- hydroxylated α-Al2O3(0001) with a bridging OH density of 15.3 nm⁻², band of the Mo-F stretch of F bonded to Mo (mixed with the bend of OH bonded to two Al; the lower in wavenumber of 2 such; one mode per cell) at the reacting site after the step O-H* + MoF6 → O-MoF5* + HF, 1.4 nm² cell: PBEsol (remark: the product may have lower forms) bond length averaged over the stretching bonds 1.895 Å
- amorphous InGaZnO4 (a-InGaZnO4), O atom (bonded to 1 In, 1 Ga and 1 Zn at 1.92 to 2.10 Å), defect-free, quenched sample 8: HSE06 on r²SCAN geometries (remark: such values missed their lab check; a learned potential made the glass) ¹⁷O QCC (C_Q) 4.15 MHz
- the gas-phase dissociative ionization e⁻ + Ge(OMe)3 → Ge(OMe)2 + OCH3⁺ (rearranged) + 2 e⁻: PBE0-D3(BJ)//ωB97X-D3(BJ) (remark: not checked against measurements) thermochemical onset at 0 K 8.80 eV
- CaZnSi (P63/mmc), r2SCAN structure: LAK + Boltzmann transport with a constant mean free path (remark: not checked against measurements) Δρ⊥/ρ0 (orbital, averaged over three axes, Bλ = 100 T·nm) 2.2 %, Δρ⊥/ρ0 (orbital, averaged over three axes, Bλ = 1000 T·nm) 150 %, three-axis-averaged longitudinal orbital magnetoresistance at Bλ = 100 T·nm 0.15 %, three-axis-averaged longitudinal orbital magnetoresistance at Bλ = 1000 T·nm 2.9 %
- the gas-phase dissociative ionization e⁻ + GePhCl3 → GePhCl2 + Cl⁺ + 2 e⁻: ωB97M-V//ωB97X-D3(BJ) (remark: not checked against measurements) thermochemical onset at 0 K 16.96 eV
- two-atom system of uncharged Cu and Cd in free space, lowest electronic state found, relative to the separate atoms: scalar-relativistic MP2 (remark: not checked against measurements) V(r = 2.4 Å) -0.436 eV
- clean Cu(111), C atom (in C3H7Cl2Si; bonded to 3 H and C) of reacted Si(nPr)Cl3 (split into C3H7Cl2Si (on Cu) and Cl (on Cu)), coverage 1.14 per nm²: RPBE ΔSCF on r²SCAN+rVV10 geometries (remark: not checked against measurements; other products may be lower; the hole is probably overscreened in this small cell; a charge-transfer final state, so the main line may lie higher) core-level C 1s binding-energy shift (relative to C bonded to 3 H and C in gaseous Si(nPr)Cl3, after adding the adsorbate-free surface's work function) -1.56 eV
- Ir(CH2CHCH2)(CO)3/Al(N(CH3)2)3/H2 thermal ALD process for IrAl on Al/Ir-terminated IrAl(110), doses: 10 Pa for 2 s then 100 Pa for 10 s then 100 Pa for 10 s, with 5 s purges: a mean-field microkinetic model on r²SCAN+rVV10//rev-vdW-DF2 (worse than guessing on published processes) (remark: this model missed its lab check; growth from the precursor alone may be false; the model has no sink for the precursor's carbon, so any that stays limits growth; self-limited growth) net growth per cycle of aluminum at a deposition temperature of 400 °C 19 atoms/nm², net growth per cycle of iridium at a deposition temperature of 400 °C 16 atoms/nm²
- an extra Cu atom in amorphous Zn2SiO4, charge +1, mean over cells: PBEsol on r²SCAN geometries (remark: not checked against measurements; a learned potential made the glass) activation barrier for moving 10 Å from the ground-state site 1.44 eV
- amorphous WO3 with 4.1 × 10¹⁴ OH/cm² (model of W native oxide), MoO2Cl2 adsorbed on a full inhibitor layer of bis(dimethylamino)dimethylsilane (bound by SiMe2(NMe2)2 + 2 H* → SiC4H13N* + C2H7N; 2.0 per nm²), less one molecule per cell,, 1.46 nm² cell, gas at 10 Pa: transition-state theory on rev-vdW-DF2//r²SCAN+rVV10 (remark: not checked against measurements; one patch of a glass that a learned potential made; with estimated vibrations) log10 of the equilibrium fractional coverage by the intact molecule at 400 °C, ignoring reactions -5.5
- reaction of adsorbed H2O with adsorbed O to form 2 adsorbed OH on the Co/Si-terminated (110) surface of CoSi2: optB88-vdW//rev-vdW-DF2 (remark: the same calculation in rev-vdW-DF2 missed its lab check) activation energy Ea (reference: reactants adsorbed separately) 0.16 eV
- gas-phase reaction V(SMe)4 → V(SMe)3 + SMe: a collision-limit estimate on r²SCAN-D4//PBE0-D3(BJ) (remark: not checked against measurements) upper-bound log10 k(p→∞) at 200 °C, with k in s⁻¹ -11.7, upper-bound log10 k(p→∞) at 300 °C, with k in s⁻¹ -6.3, upper-bound log10 k(p→∞) at 400 °C, with k in s⁻¹ -2.5
- two-atom system of uncharged Fe and Lu in free space, lowest electronic state found, relative to the separate atoms: scalar-relativistic MP2 (remark: not checked against measurements; far from CCSD(T), as second order isn't enough) V(r = 1.2 Å) 35.11 eV, V(r = 1.3 Å) 17.65 eV
- otherwise Cl-covered Si(001)-2×1, reaction Si3H8(g) → SiH(SiH3)2* + H* (dissociative adsorption) at the two atoms of one dimer (bare Si and bare Si), 2.36 nm² cell: r²SCAN+rVV10 (remark: not checked against measurements) pre-reaction adsorption energy (negative = energetically favorable) -0.76 eV, E_rxn of the product vs. separated reactants -2.59 eV
- layered hexagonal (held flat) GaN with Li on 8.33% of the cation sites and Nb on 8.33% of the cation sites, stress-free, one quasi-random Ga40Li4Nb4N48 cell: r²SCAN+rVV10 (remark: not checked against measurements) ΔE relative to wurtzite 263.6 meV per formula unit
- aqueous [WOF(OH)2(H2O)2], distorted octahedral, doublet: B3LYP-D4/C-PCM with no outer waters highest harmonic vibrational frequency 3826 cm-1
- vacant O site near the boundary between Al2O3 and GaN(0001), 0.8 Å into the amorphous Al2O3 from interface 1, the Ga face, (0001), of GaN against Al2O3, at a site bonded to 2 Al + 1 Ga: TASK (remark: one site in one model; a metastable level in HSE06; the same calculation in HSE06 missed its lab check) ε(+1/0) − E_VBM, GaN 1.38 eV
- H/Si0.5Ge0.5(100)-(2×1) with 1 H on every dimer atom, reaction Si-H* + TiCl4 → Si-TiCl3* + HCl (ligand exchange on a hydrogen-ended surface), 1.22 nm² cell: r²SCAN+rVV10 (remark: one random arrangement of the alloy) change in activation energy on including ZPE, with the adsorbed state as the initial state -0.08 eV, ZPE correction to the transition state energy, referenced to the separated reactants -0.07 eV, ZPE correction to the adsorption energy of the unreacted adsorbed state 0.02 eV, zero-point vibrational energy (ZPVE) correction to the reaction energy between separated reactants and separated products -0.05 eV
- a-InGaZnO (In:Ga:Zn = 1:4:1), O atom (neighbours Ga at 1.85 Å (which has 4 O), Zn at 1.89 Å (4 O), In at 2.05 Å (5 O); 3.82 Å from the defect) at an O vacancy (charge +2; the missing O was bonded to 1 In and 2 Ga; nearest metals Ga at 1.7 Å, Ga at 2.1 Å, In at 2.8 Å, Zn at 3.0 Å and Ga at 3.4 Å): LAK ΔSCF on r²SCAN geometries (remark: not checked against measurements; a learned potential made the glass; without the cell's charged background, about 0.2 eV higher per unit of positive charge) EB(O 1s) − ⟨EB(O 1s, defect-free film)⟩ -0.69 eV
- Rh (Fm-3m), Zn on Rh's site at the top of the slip by 1/6[11-2] on (111): PBEsol on r²SCAN geometries (remark: not checked against measurements) segregation energy at the site closest to the fault plane (negative = bound) -0.127 eV
- bare Ru(0001), reaction HfCpCl3 → Hf(C5H5)Cl2* + Cl* (HfCpCl3 = trichloro(cyclopentadienyl)hafnium) at a full inhibitor layer of acetylacetone (enol) (bound by Hacac → C5H7O2* + ½ H2; 2.5 per nm²), 1.57 nm² cell, gas at 10 Pa: transition-state theory on rev-vdW-DF2//r²SCAN+rVV10 (remark: not checked against measurements; from a constrained structure, not a true saddle; the inhibitors move aside, over an unknown barrier; the top may be a constrained point on the way into the layer; with estimated vibrations) log10 k_fwd (k_fwd in s⁻¹, adsorbed reactant) at 250 °C 1.9
- gaseous Rh(C5Me5)(CO), name: carbonyl(pentamethylcyclopentadienyl)rhodium: PBE0-D3(BJ)//ωB97X-D3(BJ) (remark: not checked against measurements; a ground state's spin is unsure) ionization energy without geometry relaxation 6.11 eV, adiabatic ionization potential 5.90 eV, EA_vert 0.85 eV, adiabatic EA 1.24 eV
- Ruddlesden-Popper phase Ca2HfO4, (001) film at 0% biaxial strain, space group Pbca: PBEsol (remark: not checked against measurements) elastic strain energy relative to the stress-free state 8.6 meV per formula unit, average in-plane stress σ_avg (> 0 for tension) 0.0 GPa
- AlBr on Al-terminated gamma-TiAl(110): detailed balance with unit sticking on RPBE//rev-vdW-DF2 (remark: the same calculation in rev-vdW-DF2 missed its lab check on binding energies) log10 k_des (s⁻¹) at 200 °C -5.1, log10 k_des (s⁻¹) at 300 °C -1.5, log10 k_des (s⁻¹) at 400 °C 1.0